- Eu₄MgC₃P₂ (space group I-4m2): r²SCAN calculated band gap 0.0 eV
- In₂AlN₃ (indium aluminum nitride) (space group Cmc2₁): G0W0 with spin-orbit coupling calculated band gap 2.2 eV
- TbZrB₄ (terbium zirconium boride) (space group P6/mmm): r2SCAN+rVV10 (remark: 4f levels left out) calculated band gap 0.0 eV
- Zr₂MnAl₃ intermetallic (space group R-3m): r²SCAN calculated band gap 0.0 eV
- BaSrZrWO4N2 (space group Cc): r2SCAN+rVV10 calculated band gap 1.5 eV
- AlWO4F (space group C2/c): HSE06 calculated band gap 5.9 eV
- KNbO₂ (potassium niobium oxide) (space group P6₃/mmc): HSE06 calculated band gap 2.1 eV
- ordered Mg₀.₇₅Hg₀.₂₅Te (space group P-43m): HSE06 calculated band gap 2.0 eV
- chalcopyrite zinc silicon nitride: DD-r2SCANH with spin-orbit coupling calculated band gap 5.3 eV
- YbRhGaGe (space group Pnma): r²SCAN calculated band gap 0.0 eV
- K₂₂Ga₆Te₇ (potassium gallium telluride) (space group Fm-3m): HSE06 calculated band gap 0.0 eV
- CsBiHf₂S₆ (cesium bismuth hafnium sulfide) (space group Pnma): HSE06 calculated band gap 1.9 eV